| Formula | Space group | Case | Method | Remark | Result |
|---|---|---|---|---|---|
| 4H-SiC | P63mc | Be on Si's site, 4H polytype, hexagonal (h) Si site, charge -2, no free-carrier scattering, 1e20 defects/cm³ | r²SCAN + T-matrix and Boltzmann transport | this method missed its lab check on dopants that give free carriers; the defect's scattering is probably a little low; the change in the bonds probably reaches beyond the atoms calculated | lattice thermal conductivity at 300 K (perpendicular to c) 359 W/(m K); lattice thermal conductivity at 300 K (along c) 300 W/(m K) |
| α-aluminium oxide | - | C replacing O (C_O), orientationally averaged, 1×10²⁰ cm⁻³ defects in the +4 charge state, C displaced on relaxation into an interstitial–vacancy-like pair, without phonon–carrier scattering | PBEsol (partly with r²SCAN force constants) + T-matrix and Boltzmann transport | the same calculation in r2SCAN missed its lab check on dopants that give free carriers | lattice thermal conductivity at 300 K (with only the defect's mass change) 36.3 W/(m K) |
| wurtzite AlN | P63mc | K on Al's site, charge -2, no free-carrier scattering, 1e20 defects/cm³, averaged over directions | r²SCAN + T-matrix and Boltzmann transport | this method missed its lab check on dopants that give free carriers; the defect's scattering is probably a little low | lattice thermal conductivity at 300 K (free paths limited by boundaries to 20 nm) 26.4 W/(m K); lattice thermal conductivity at 300 K (free paths limited by boundaries to 100 nm) 50.5 W/(m K); lattice thermal conductivity at 300 K (free paths limited by boundaries to 1000 nm) 76.6 W/(m K) |
| bixbyite indium sesquioxide | #206 | K replacing In (K_In), In(S6) site, q = -2, without phonon-carrier scattering, n_def = 1e20 cm⁻³ | HSE06 (partly with r²SCAN force constants) + T-matrix and Boltzmann transport | the same calculation in r2SCAN missed its lab check on dopants that give free carriers; the defect's scattering is probably a little low | lattice thermal conductivity at 300 K (free paths limited by boundaries to 20 nm) 3.50 W/(m K); lattice thermal conductivity at 300 K (free paths limited by boundaries to 100 nm) 5.60 W/(m K); lattice thermal conductivity at 300 K (free paths limited by boundaries to 1000 nm) 9.18 W/(m K) |
| diamond cubic elemental silicon | #227 | substitutional Er (Er_Si), defect charge -1, Er in a relaxed off-site position, scattering by free carriers excluded | HSE06 (partly with r²SCAN force constants) + T-matrix and Boltzmann transport | the same calculation in r2SCAN missed its lab check on dopants that give free carriers; from a small supercell, whose images affect the defect strongly; rough, as an atom is too loosely held to be harmonic | lattice thermal conductivity at 300 K (1e17 defects/cm³) 166 W/(m K); lattice thermal conductivity at 300 K (1e18 defects/cm³) 148 W/(m K); lattice thermal conductivity at 300 K (1e19 defects/cm³) 100 W/(m K); lattice thermal conductivity at 300 K (1e20 defects/cm³) 36.6 W/(m K) |
| zinc-blende gallium monoarsenide | - | Y replacing Ga (Y_Ga), charge-neutral | PBEsol (partly with r²SCAN force constants) + T-matrix and Boltzmann transport | the same calculation in r2SCAN missed its lab check; from a small supercell, whose images affect the defect strongly | lattice thermal conductivity at 300 K (1e17 defects/cm³) 35.8 W/(m K); lattice thermal conductivity at 300 K (1e18 defects/cm³) 34.6 W/(m K); lattice thermal conductivity at 300 K (1e19 defects/cm³) 28.7 W/(m K); lattice thermal conductivity at 300 K (1e20 defects/cm³) 17.7 W/(m K); lattice thermal conductivity at 300 K (1e21 defects/cm³) 7.94 W/(m K) |
| BN | F-43m | Na on B's site, charge +1, 3 unpaired electrons, no free-carrier scattering, 1e20 defects/cm³ | PBEsol (partly with r²SCAN force constants) + T-matrix and Boltzmann transport | the same calculation in r2SCAN missed its lab check on dopants that give free carriers; the defect's scattering is probably a little low; leaves out scattering by the defect's spin or reorientation; from a small supercell, whose images affect the defect strongly | lattice thermal conductivity at 300 K (with only the defect's force-constant change) 336 W/(m K) |
| C | Fd-3m | Sc on C's site, charge -1, no free-carrier scattering | HSE06 (partly with r²SCAN force constants) + T-matrix and Boltzmann transport | the same calculation in r2SCAN missed its lab check on dopants that give free carriers; may not be converged in the phonon mesh; rough, as it's largely extrapolated to long waves; from a small supercell, whose images affect the defect strongly | lattice thermal conductivity at 300 K (1e21 defects/cm³) 120 W/(m K) |
| cubic boron monophosphide | - | Sb replacing B (Sb_B), charge-neutral | PBEsol (partly with r²SCAN force constants) + T-matrix and Boltzmann transport | the same calculation in r2SCAN missed its lab check; rough, as it's largely extrapolated to long waves; rough, as its electronic state depends on the k-points | lattice thermal conductivity at 300 K (1e21 defects/cm³) 31.5 W/(m K) |
| wurtzite indium mononitride | - | H replacing N (H_N), q = +2, without phonon-carrier scattering, orientational average | PBEsol (partly with r²SCAN force constants) + T-matrix and Boltzmann transport | the same calculation in r2SCAN missed its lab check on dopants that give free carriers; the defect's scattering is probably a little low; the host's gap nearly or wholly closes in this functional; rough, as an atom is too loosely held to be harmonic | lattice thermal conductivity at 300 K (1e17 defects/cm³) 111 W/(m K); lattice thermal conductivity at 300 K (1e18 defects/cm³) 107 W/(m K); lattice thermal conductivity at 300 K (1e19 defects/cm³) 82.3 W/(m K); lattice thermal conductivity at 300 K (1e20 defects/cm³) 38.8 W/(m K); lattice thermal conductivity at 300 K (1e21 defects/cm³) 13.7 W/(m K) |
| zinc-blende AlAs | F-43m | La on Al's site, neutral | PBEsol (partly with r²SCAN force constants) + T-matrix and Boltzmann transport | the same calculation in r2SCAN missed its lab check; from a small supercell, whose images affect the defect strongly | lattice thermal conductivity at 300 K (1e17 defects/cm³) 69.8 W/(m K); lattice thermal conductivity at 300 K (1e18 defects/cm³) 66.2 W/(m K); lattice thermal conductivity at 300 K (1e19 defects/cm³) 50.5 W/(m K); lattice thermal conductivity at 300 K (1e20 defects/cm³) 21.0 W/(m K); lattice thermal conductivity at 300 K (1e21 defects/cm³) 5.73 W/(m K) |
| AlSb | F-43m | H on Sb's site, charge -2, H relaxed off the site, like an interstitial beside a vacancy, no free-carrier scattering | r²SCAN + T-matrix and Boltzmann transport | this method missed its lab check on dopants that give free carriers; the defect's scattering is probably a little low; rough, as an atom is too loosely held to be harmonic | lattice thermal conductivity at 300 K (1e17 defects/cm³) 61.3 W/(m K); lattice thermal conductivity at 300 K (1e18 defects/cm³) 52.7 W/(m K); lattice thermal conductivity at 300 K (1e19 defects/cm³) 29.1 W/(m K); lattice thermal conductivity at 300 K (1e20 defects/cm³) 8.30 W/(m K) |